First-principles data

According to DFT-r2SCAN, the (111) surface of V6Ni16Si7 (Fm-3m) has a surface energy γ of 2.26 J m⁻².

According to DFT-r2SCAN, Hf$_2$SiSe$_2$ (R$\bar{3}$m, #166) has a heat of formation of -1.14 eV atom⁻¹.

At the DFT-r2SCAN level, ordered YGe$_{0.5}$Si$_{0.5}$ (P2$_1$/m, #11) shows a volumetric mass density of 5.20 g cm⁻³, a ΔE vs. competing phases of 7 meV per atom, an E$_{coh}$ of 5.13 eV atom⁻¹ and a density of states at the Fermi level of 0.46 per eV per atom.

At the r²SCAN+rVV10 level, the (100) ZrGe$_8$Si$_3$Se$_{24}$ surface (C2, #5) shows an ionization potential of 5.80 eV.